{"compound": "CO on the hydroxylated (001) facet of monoclinic-phase HfO₂ bearing 7.6 bridging OH nm⁻²", "system": "non-dissociative adsorption, θ = 0.95 nm⁻²", "method": "r²SCAN+rVV10", "shortest bond from adsorbate C to surface Hf [Å]": 2.52, "largest change in C–O bond distance upon adsorption [Å]": -0.002}
{"compound": "the reaction CH3CHCHC* → CH3CCHC* + H* on Ru(10-11)", "method": "r²SCAN+rVV10//rev-vdW-DF2", "remark": "the same calculation in rev-vdW-DF2 missed its lab check", "activation energy (E_a) relative to the adsorbed reactant state [eV]": 0.28}